DFT results

- rhombohedral Cd$_{5}$SSe$_{2}$Te$_{2}$ [R3m]: LDA average volume per atom 22.7 Å3/atom
- tetragonal BaP$_{2}$ [I4$_{1}$/amd]: r²SCAN average volume per atom 25.1 Å3/atom